First-principles data

r2SCAN meta-GGA predicts that Ca2O2Br2Cl (#8) has a mean bond length at the Cl site for 3-fold coordination of 2.795 Å and a mean bond length at the Br site for 3-fold coordination of 3.018 Å.